First-principles data

orthorhombic Pb2OClF(010)/orthorhombic Sb2S3(100) | r²SCAN+rVV10 with HSE06 band edges | valence band offset (Pb2OClF relative to Sb2S3) -1.38 eV | conduction band offset (Pb2OClF relative to Sb2S3) 0.17 eV
TiSi2/Si(001) metal-semiconductor junction, with Se segregated at the interface | r2SCAN meta-GGA | γ_int 1.40 J m-2
rhombohedral CaCN2(01-12)/α-B6O(01-12) | r²SCAN+rVV10 | work of separation per unit area 1.53 J m-2 | minimum distance across the interface d_min 1.56 Å | interfacial dipole shift -2.14 eV
orthorhombic Ru5Si3(010)/cubic CoSi2(111) | r²SCAN+rVV10 | work of separation per unit area 3.58 J m-2 | minimum distance across the interface d_min 2.25 Å | contact potential difference Φ(Ru5Si3) − Φ(CoSi2) -0.64 eV